MS2 run on monoclinic Cd6S2SeTe3 [Cm], ε_biax = -1% in the (001) plane finished: hole mass (harmonic mean over directions) = 0.218 m_e, energy relative to the unstrained cell = 1.399 meV/atom, mean in-plane stress, positive in tension = -0.558 GPa
PET-OMat-S (machine-learned potential) run on V2Mn3Al [P4/mmm] (remark: without LO-TO splitting) finished: highest zone-center phonon = 330 cm-1
r2SCAN meta-GGA run on hexagonal CaGaSn [P6_3/mmc] (remark: doubtful) finished: density of states within about 0.4 eV of the Fermi level = 0.145 states/eV per atom
N12 run on rhombohedral CoAg4Al3 [R3m], ferromagnetic configuration finished: magnetic moment = 0.1 μB/atom
DFT-LDA run on orthorhombic ZrNbCN [Pmma], ε_biax = +0.5% in the (001) plane finished: density of states within about 0.2 eV of the Fermi level = 0.254 states/eV per atom
DFT (PBEsol) run on InAl3P4 [P-4m2] (remark: doubtful) finished: electron effective mass = 0.33 m_e
r2SCAN+rVV10 run on monoclinic gallium dibromide [C2/m], under 1.5 GPa finished: onset of strong absorption (10 per μm) = 3.306 eV, reflectance at 589 nm = 15.04 %, refractive index at 589 nm = 2.267, extinction coefficient at 589 nm = 0.000, refractive index at 193 nm = 2.158, extinction coefficient at 193 nm = 1.014
CHGNet 0.3.0 (machine-learned potential) run on MgMn2NbO6 [P1] finished: shear modulus (Hill average) = 40.28 GPa, Young's modulus (Hill average) = 108.4 GPa, Poisson's ratio (Hill average) = 0.345, longitudinal speed of sound in a polycrystal = 6.039 km/s, transverse speed of sound in a polycrystal = 2.938 km/s, elastic Debye temperature = 435.4 K
DFT (PBEsol) run on Heusler MnCo2Ge finished: reflectance at 589 nm = 58.63 %, refractive index at 589 nm = 4.649, refractive index at 193 nm = 1.947, extinction coefficient at 193 nm = 1.736
MACE-MPA-0+D3(BJ) (machine-learned potential) run on rhombohedral LiLaS2 [R-3m] (remark: without LO-TO splitting) finished: highest zone-center phonon = 273 cm-1
r2SCAN meta-GGA run on cubic Laves phase NbCr2, under 1.5 GPa finished: density of states within about 0.2 eV of the Fermi level = 1.012 states/eV per atom
AM05 run on monoclinic C3H9Br2IO [C2/c] (remark: doubtful: the k-points may have missed a band edge, or a crossing of bands) finished: theoretical band gap = 2.4 eV